DFT results

r2SCAN+SOC run on Mo2Ti(110) slab (I4/mmm), slab thickness = 11.0 Å finished: density of states within about 0.2 eV of the Fermi level = 0.852 states/eV per atom
HSE03 run on Hf2Nb2CN2 (Imm2) finished: density of states within about 0.2 eV of the Fermi level = 0.293 states/eV per atom
PBEsol run on ZrHf4C2N3(110) slab (I4mm), slab thickness = 9.1 Å finished: density of states within about 0.2 eV of the Fermi level = 0.217 states/eV per atom
PBEsol run on PtNi(11-20) slab (P3m1), slab thickness = 8.0 Å finished: density of states within about 0.2 eV of the Fermi level = 1.736 states/eV per atom, spin polarisation near the Fermi level = -55.74 %, largest spin moment on one atom = 0.933 μB
r2SCAN run on NiFe2Se4 (C2/m), (001) surface, 10.4 Å film (remark: doubtful) finished: density of states within about 0.2 eV of the Fermi level = 0.635 states/eV per atom, spin polarisation near the Fermi level = -24.86 %, largest spin moment on one atom = 2.912 μB
HISS+SOC run on ZnRhRuV(110) slab (F-43m), slab thickness = 8.4 Å finished: density of states within about 0.2 eV of the Fermi level = 0.320 states/eV per atom
PBEsol run on Al2Cu3NiHf2(11-20) slab (P3m1), slab thickness = 8.3 Å finished: density of states within about 0.2 eV of the Fermi level = 0.735 states/eV per atom
r2SCAN run on orthorhombic NiGe (Pnma) finished: density of states within about 0.2 eV of the Fermi level = 0.270 states/eV per atom
PBEsol run on Au5ScY4(110) slab (P4/mmm), slab thickness = 7.4 Å finished: density of states within about 0.2 eV of the Fermi level = 0.869 states/eV per atom
r2SCAN run on CaRh2Al2 (P4/mbm), (100) surface, 3.7 Å film finished: density of states within about 0.2 eV of the Fermi level = 0.614 states/eV per atom
LDA run on Ti2CoGa (P4/mmm), (110) surface, 5.9 Å film finished: density of states within about 0.2 eV of the Fermi level = 0.867 states/eV per atom
r2SCAN run on Al2Cu2Co3(11-20) slab (R3m), slab thickness = 5.2 Å finished: density of states within about 0.2 eV of the Fermi level = 0.536 states/eV per atom, spin polarisation near the Fermi level = -29.99 %, largest spin moment on one atom = 2.091 μB